First-principles data

formula, symmetry, functional, remark, total magnetic moment per atom [μB/atom]
RuCd₇As₁₆, I222, r²SCAN+rVV10, -, 0.00
lanthanum(III) tungstate, C2/c, DFT-HSE06, -, 0.00
LaDyGe, I4/mmm, DFT-r2SCAN, 4f moments left out, 0.27
NaLa₂Sb₃O₁₁, Pn3̄, DFT-r2SCAN, -, 0.00
Ba₃Ta₅ReO₉(PO₄)₆, P1, DFT-r2SCAN, the magnetic order is undecided, 0.04
Zn3Be4O7, P21, DFT-r2SCAN, -, 0.00
CuGe7V8O32, Cm, DFT-r2SCAN, -, 0.00
Cu₃O₄, P4/mnc, r²SCAN+U, -, 0.00
BaPdPt₂, R3̄m, DFT-r2SCAN, -, 0.00
calcite-type strontium carbonate, R3̄c, DFT-r2SCAN, -, 0.00
Ca2TeS, R-3m, r²SCAN+rVV10, -, 0.00
La₃GaO, Pm3̄m, DFT-r2SCAN, -, 0.00
Cs₂LiAlAs₂, P4̄m2, r²SCAN+rVV10, -, 0.00
PdHf₂Te₄, P3̄m1, r²SCAN+rVV10, -, 0.00
HgAsO₃I, R3̄, r²SCAN+rVV10, -, 0.00
rock-salt YSe, Fm-3m, DFT-r2SCAN, -, 0.00
Mg2Pt7Au, P4/mmm, DFT-r2SCAN, -, 0.00
WAl3, C2/m, DFT-r2SCAN, -, 0.00
Y2FeIr5B2, P4/mbm, DFT-r2SCAN, -, 0.45
Zn₁₅Sn(CN₂)₁₆, C2, r²SCANh, -, 0.00
Ti2Os3As, P-3m1, DFT-r2SCAN, -, 0.00
Lu₂MgNiO₆, P2₁/c, r²SCAN+U, -, 0.00
germanium(IV) oxide, Pbca, DFT-HSE06, -, 0.00
MgTi₆C₃O₆, P3̄1m, DFT-r2SCAN, -, 0.00